Calculated properties

[r²SCAN] amorphous In-Ga-Zn oxide (In:Ga:Zn = 3:1:2), O atom (bonded to 1 In, 1 Ga and 1 Zn; 3.28 Å from the defect) at interstitial H (charge -1; as H on metal; nearest metals Zn at 1.6 Å, Zn at 1.8 Å, Zn at 3.0 Å, Zn at 3.6 Å and Ga at 3.7 Å) (remark: such values missed their lab check; a learned potential made the glass; usually not the lowest form at this charge; includes a lasting rearrangement of the glass): C_Q(¹⁷O) = 5.13 MHz, electric field gradient asymmetry parameter = 0.16
[HSE06 on r²SCAN geometries] amorphous InGaO_x (In/Ga = 1/1), O atom (bonded to 2 In and 1 Ga; to 1 In and 2 Ga without the defect; 1.81 Å from the defect) at an O vacancy with one H 3.7 Å away (charge -1; as H on metal; the missing O was bonded to 1 In and 2 Ga; the metals nearest to the vacant site are In at 1.5 Å, In at 2.0 Å, In at 2.4 Å, In at 3.3 Å and Ga at 3.3 Å) (remark: such values missed their lab check; a learned potential made the glass; it may ionize in a larger cell; metals trap two of the electrons, and in HSE06 such forms are almost never as stable as charge +1): C_Q(¹⁷O) = 5.46 MHz
[HSE06 on r²SCAN geometries] a-In–Ga–Zn–O with cation ratio In:Ga:Zn = 3:2:1, O atom (bonded to 3 In and 1 Ga; 3.94 Å from the defect) at interstitial H (charge -1; as a hydroxyl; nearest metals Ga at 2.4 Å, In at 2.8 Å, Zn at 2.9 Å, Zn at 3.0 Å and Ga at 3.6 Å) (remark: such values missed their lab check; a learned potential made the glass; it may ionize in a larger cell; metals trap two of the electrons, and in HSE06 such forms are almost never as stable as charge +1; includes a lasting rearrangement of the glass): C_Q(¹⁷O) = -2.27 MHz
[r²SCAN] a-In–Ga–Zn–O with cation ratio In:Ga:Zn = 3:1:1, O atom (bonded to 3 In; 3.76 Å from the defect) at interstitial H (charge -1; as H on metal; nearest metals Zn at 1.6 Å, Ga at 1.8 Å, In at 3.1 Å, In at 3.3 Å and In at 3.3 Å) (remark: such values missed their lab check; a learned potential made the glass; usually not the lowest form at this charge): C_Q(¹⁷O) = 5.72 MHz, electric field gradient asymmetry parameter = 0.41